Crystal  Symmetry  System  Theory  Remark  Net p spin on the atom (in its PAW sphere) [electrons]
monoclinic HfO2  P21/c  Al on Hf's site next to Sn on Hf's site, charge 0, spin 1/2, about C1 symmetry, nucleus: O with 1 Al at 1.93 Å and 2 Hf at 2.02 to 2.04 Å, 2.63 Å from the atom with the most spin  DFT-HSE06  a lower, rearranged state exists  0.024